Compound  Space group  Method  Result
YPd8Ga4  I4/mmm  DFT (r2SCAN)  electrons per atom (filled shells, Ga 4p) 2.2; band centre from the Fermi level (filled shells, Ga 4p) -4.01 eV
Li4Y3ScTe8  R-3m  r2SCAN+rVV10  electrons per atom (filled shells, Y 4d) 1.9; electrons per atom (filled shells, Sc 3d) 1.6; band centre from the valence band top (filled shells, Sc 3d) -2.08 eV; electrons per atom (filled shells, Te 5s) 1.7; band centre from the valence band top (filled shells, Te 5s) -10.48 eV; electrons per atom (filled shells, Te 5p) 4.8
Tm3Rh3Ga8  Immm  DFT (r2SCAN)  electrons per atom (filled shells, Ga 4p) 2.2; band centre from the Fermi level (filled shells, Ga 4p) -3.44 eV
Mg3Ti2VN6  P-1  DFT (r2SCAN)  electrons per atom (filled shells, Ti 3d) 2.2; band centre from the valence band top (filled shells, Ti 3d) -4.15 eV; electrons per atom (filled shells, V 3d) 3.2; band centre from the valence band top (filled shells, V 3d) -3.57 eV; electrons per atom (filled shells, N 2p) 4.5; band centre from the valence band top (filled shells, N 2p) -3.83 eV
La2MnGa6  Fm-3m  DFT (r2SCAN)  electrons per atom (filled shells, La 5d) 2.3; band centre from the Fermi level (filled shells, La 5d) -2.45 eV; electrons per atom (filled shells, La 4f) 0.2; band centre from the Fermi level (filled shells, La 4f) -1.52 eV; electrons per atom (filled shells, Mn 3d) 5.6; band centre from the Fermi level (filled shells, Mn 3d) -2.71 eV
La2Pd6Ga  P-3m1  DFT (r2SCAN)  electrons per atom (filled shells, La 5d) 2.0; band centre from the Fermi level (filled shells, La 5d) -3.02 eV; electrons per atom (filled shells, La 4f) 0.2; band centre from the Fermi level (filled shells, La 4f) -2.60 eV; electrons per atom (filled shells, Pd 4d) 9.3; band centre from the Fermi level (filled shells, Pd 4d) -3.19 eV
MnCo5Ga4  P4/mmm  DFT (r2SCAN)  electrons per atom (filled shells, Ga 4p) 2.4; band centre from the Fermi level (filled shells, Ga 4p) -4.42 eV
Mg3Zn2In2  C2/m  DFT (r2SCAN)  electrons per atom (filled shells, Zn 3d) 10; band centre from the Fermi level (filled shells, Zn 3d) -7.70 eV; electrons per atom (filled shells, In 5s) 1.6; band centre from the Fermi level (filled shells, In 5s) -5.48 eV; electrons per atom (filled shells, In 5p) 3.1; band centre from the Fermi level (filled shells, In 5p) -2.90 eV
Co2CrGe  P4/mmm  DFT (r2SCAN)  electrons per atom (filled shells, Ge 4p) 3.0; band centre from the Fermi level (filled shells, Ge 4p) -4.62 eV
Ti2PdIn  P4/mmm  DFT (r2SCAN)  electrons per atom (filled shells, In 5p) 2.6; band centre from the Fermi level (filled shells, In 5p) -2.86 eV
LaAlSi  I41md  DFT (r2SCAN)  electrons per atom (filled shells, La 5d) 2.3; band centre from the Fermi level (filled shells, La 5d) -2.17 eV; electrons per atom (filled shells, La 4f) 0.1; band centre from the Fermi level (filled shells, La 4f) -2.01 eV; electrons per atom (filled shells, Al 3p) 2.0; band centre from the Fermi level (filled shells, Al 3p) -3.26 eV
Ca2Ni12Cu5  R-3m  DFT (r2SCAN)  electrons per atom (filled shells, Ni 3d) 8.9; band centre from the Fermi level (filled shells, Ni 3d) -1.86 eV; electrons per atom (filled shells, Cu 3d) 9.8; band centre from the Fermi level (filled shells, Cu 3d) -3.16 eV
Ba9Pb3N2  P-3m1  DFT (r2SCAN)  electrons per atom (filled shells, Ba 5p) 6.0; band centre from the Fermi level (filled shells, Ba 5p) -14.13 eV; electrons per atom (filled shells, Pb 6s) 1.8; band centre from the Fermi level (filled shells, Pb 6s) -7.64 eV; electrons per atom (filled shells, Pb 6p) 4.2; band centre from the Fermi level (filled shells, Pb 6p) -0.86 eV
Ca3Pd4Ga4  I-43m  DFT (r2SCAN)  electrons per atom (filled shells, Pd 4d) 9.3; band centre from the Fermi level (filled shells, Pd 4d) -3.58 eV; electrons per atom (filled shells, Ga 4s) 1.4; band centre from the Fermi level (filled shells, Ga 4s) -6.49 eV; electrons per atom (filled shells, Ga 4p) 2.5; band centre from the Fermi level (filled shells, Ga 4p) -2.52 eV
Tl3LaCe2Se6  C2/m  r2SCAN+rVV10  electrons per atom (filled shells, Ce 5d) 1.7; electrons per atom (filled shells, Ce 4f) 1.2; band centre from the valence band top (filled shells, Ce 4f) -0.19 eV; electrons per atom (filled shells, Se 4p) 4.6; band centre from the valence band top (filled shells, Se 4p) -2.70 eV
La2Ni2Cu  P4/mbm  DFT (r2SCAN)  electrons per atom (filled shells, La 5d) 2.5; band centre from the Fermi level (filled shells, La 5d) -2.21 eV; electrons per atom (filled shells, La 4f) 0.2; band centre from the Fermi level (filled shells, La 4f) -1.61 eV; electrons per atom (filled shells, Ni 3d) 8.9; band centre from the Fermi level (filled shells, Ni 3d) -1.78 eV
tetragonal Pr2MoO6  I41/acd  DFT (r2SCAN)  electrons per atom (filled shells, Pr 5d) 1.2; band centre from the valence band top (filled shells, Pr 5d) -2.09 eV; electrons per atom (filled shells, Mo 4d) 3.4; band centre from the valence band top (filled shells, Mo 4d) -4.72 eV; electrons per atom (filled shells, O 2p) 4.8; band centre from the valence band top (filled shells, O 2p) -2.29 eV
Sr2Au3AlSn4  P-4m2  DFT (r2SCAN)  electrons per atom (filled shells, Au 5d) 9.7; band centre from the Fermi level (filled shells, Au 5d) -5.10 eV; electrons per atom (filled shells, Al 3p) 2.2; band centre from the Fermi level (filled shells, Al 3p) -4.03 eV; electrons per atom (filled shells, Sn 5s) 1.5; band centre from the Fermi level (filled shells, Sn 5s) -7.61 eV
C15H10BrFO2S  P-1  r2SCAN+rVV10  electrons per atom (filled shells, C 2p) 2.8; band centre from the valence band top (filled shells, C 2p) -5.13 eV; electrons per atom (filled shells, H 1s) 0.7; band centre from the valence band top (filled shells, H 1s) -6.01 eV; electrons per atom (filled shells, O 2p) 4.5; band centre from the valence band top (filled shells, O 2p) -4.11 eV
NdCoSb2  P4/nmm  DFT (r2SCAN)  electrons per atom (filled shells, Sb 5p) 3.5; band centre from the Fermi level (filled shells, Sb 5p) -3.20 eV
CaNi3Si2  C2/m  DFT (r2SCAN)  electrons per atom (filled shells, Ni 3d) 8.9; band centre from the Fermi level (filled shells, Ni 3d) -2.25 eV; electrons per atom (filled shells, Si 3p) 3.3; band centre from the Fermi level (filled shells, Si 3p) -3.68 eV
HfCd2In  P4/mmm  DFT (r2SCAN)  electrons per atom (filled shells, Hf 5d) 3.6; band centre from the Fermi level (filled shells, Hf 5d) -1.75 eV; electrons per atom (filled shells, Cd 4d) 9.9; band centre from the Fermi level (filled shells, Cd 4d) -9.21 eV; electrons per atom (filled shells, In 5s) 1.3; band centre from the Fermi level (filled shells, In 5s) -6.05 eV
MgNb3Se6  P6322  DFT (r2SCAN)  electrons per atom (filled shells, Nb 4d) 4.2; band centre from the Fermi level (filled shells, Nb 4d) -2.59 eV; electrons per atom (filled shells, Se 4p) 4.5; band centre from the Fermi level (filled shells, Se 4p) -3.39 eV
Sc2Ir5B2P  P4/mbm  DFT (r2SCAN)  electrons per atom (filled shells, Sc 3d) 1.8; band centre from the Fermi level (filled shells, Sc 3d) -3.53 eV; electrons per atom (filled shells, Ir 5d) 7.9; band centre from the Fermi level (filled shells, Ir 5d) -3.94 eV; electrons per atom (filled shells, B 2p) 2.6; band centre from the Fermi level (filled shells, B 2p) -5.51 eV